Simulation summary

crystal & symmetry & theory & remark & strongest Raman line between 120 and 400 cm⁻¹ [cm⁻¹] \\
\hline
OsN3F2 & P-1 & r²SCAN+rVV10 & with a line 89% as strong at 137 cm⁻¹ & 163 \\
SmScO3 & Pnma & r2SCAN & with a line 99% as strong at 216 cm⁻¹ & 319 \\